DFT results

bare α-quartz SiO2(0001), closed by siloxane bridges, reaction N2H4 → NHNH2* + H* (dissociative adsorption), 1.44 nm² cell
functional: r2SCAN+rVV10
remark: the saddle covers only part of the step; the saddle may be that of another motion
Δμ⊥ per cell (TS minus unreacted surface, positive toward vacuum): 0.04 e Å

hexagonal BN, one layer thick, reaction NH3 → NH2* + H* (dissociative adsorption), cell area 1.35 nm²
functional: r2SCAN+rVV10
change in the supercell's outward dipole moment upon forming the adsorbed products from the surface before the step: 0.06 e Å

OH/H-terminated Si(100)-(2×1) (one of each per dimer, all OH on the same side of the dimer row), reaction O-H* + ZrCp(NMe2)3 → O-Zr(C5H5)(NMe2)2* + HNMe2 (first ligand exchange), cell area 1.18 nm²
functional: r2SCAN+rVV10
reaction-induced change in the cell's outward surface dipole, with any gaseous byproduct removed, relative to the surface before the step: 0.30 e Å

clean GaP(110) surface, reaction As4(g) → As4* (adsorption of a growth species), cell area 1.25 nm²
functional: r2SCAN+rVV10
change in the cell's outward dipole (with the molecule adsorbed, from the slab before adsorption): 0.28 e Å

Si(001)-2×1, otherwise clean, reaction Br* + H* → HBr(g) (recombinative desorption) at facing atoms of two dimer rows (Si-Br and Ge-H), cell area 2.36 nm²
functional: r2SCAN+rVV10
remark: a state with two lone dangling bonds may have a lower, spin-polarized form
reaction-induced change in the cell's outward surface dipole, with any gaseous byproduct removed, relative to the surface before the step: 0.04 e Å

H-covered diamond(111), neutral N atom on C's site, cell area 0.88 nm²
functional: r2SCAN+rVV10
remark: a carrier lies partly on the slab's underside
change in the cell's outward dipole (with N in the top atomic layer, without that site's H, from the slab with N in the eighth atomic layer): -0.20 e Å

amorphous Si2N2O terminated with 1.7 NH2, 3.4 OH and 3.4 NH groups per nm², etch step (*NH)2(*O)SiF + HCl(g) → (*NH)2SiClF + *OH (HCl breaking the Si-O back bond), starting coordination of the Si site: 1 F at 1.59 Å + 1 O at 1.64 Å + 2 N at 1.69, 1.71 Å, scissile bond 1.64 Å, A_cell = 1.18 nm²
functional: r2SCAN+rVV10
remark: its edge-sharing tetrahedra may be unusually reactive; one patch of a glass that a learned potential made; one site of one small amorphous model; the surface is metastable, as it has a lower form
change in the slab's outward dipole per simulation cell from the unreacted surface to the products before desorption: -0.28 e Å

hydroxylated α-Al2O3(0001), with 15.3 bridging OH per nm², reaction O-H* + In(acac)3 → O-In(acac)2* + Hacac (first ligand exchange), cell area 1.37 nm²
functional: r2SCAN+rVV10
reaction-induced change in the cell's outward surface dipole, with any gaseous byproduct removed, relative to the surface before the step: -0.09 e Å